Computed values

With DFT-LDA, we obtain for CaSc2ZrO6 (R3) (remark: doubtful: it includes the strain energy of another functional's geometry) an energy of formation of -3.77 eV/atom.

With PET-OMat-S (machine-learned potential), we obtain for tetragonal GaNiLa2C (P4/mmm) an energy of formation of -0.34 eV/atom.

With hybrid DFT (HSE06), we obtain for Be2Si2P3Sb (C2) an energy of formation of -0.29 eV/atom.

With hybrid DFT (HSE06), we obtain for trigonal W2InYO8 (P-3m1) an energy of formation of -2.36 eV/atom.

With DFT-LDA, we obtain for orthorhombic B5N3As2 (Imm2) (remark: doubtful: it includes the strain energy of another functional's geometry) an energy of formation of -0.59 eV/atom.

Calculations on trigonal ZrNaCsF6 (P312) with DFT (PBEsol) yield an energy of formation of -3.40 eV/atom.

With DFT (r2SCAN), we obtain for tetragonal Sb4AlP4As (I-4m2) an energy of formation of 0.22 eV/atom.

Calculations on orthorhombic Pt2VHf (Imma) with r2SCAN+SOC yield an energy of formation of -0.62 eV/atom.

Calculations on Cu6SnWSe4S4 (Imm2) with DFT (r2SCAN) yield an energy of formation of -0.44 eV/atom.

Calculations on Ba4Mg2CuAuSn4 (Imm2) with rev-vdW-DF2 (remark: doubtful: it includes the strain energy of another functional's geometry) yield an energy of formation of -0.53 eV/atom.

Calculations on rhombohedral KScSe2 (R3m) with optB88-vdW yield an energy of formation of -1.61 eV/atom.

Calculations on CsRbCaF4 (I4mm) with DFT (r2SCAN) yield an energy of formation of -3.48 eV/atom.

With DFT-LDA, we obtain for rhombohedral Ga3In4Sb2As5 (R3m) (remark: doubtful: it includes the strain energy of another functional's geometry) an energy of formation of -0.19 eV/atom.

Calculations on rhombohedral Al4PdSi (R-3m) with hybrid DFT (HSE06) (remark: doubtful: it includes the strain energy of another functional's geometry) yield an energy of formation of -0.35 eV/atom.

With hybrid DFT (HSE06), we obtain for tetragonal Hg2SSe (P-4m2) an energy of formation of -0.28 eV/atom.

With MACE-MPA-0 (machine-learned potential), we obtain for LiLa2CuO2Te2 (P-4m2) an energy of formation of -2.17 eV/atom.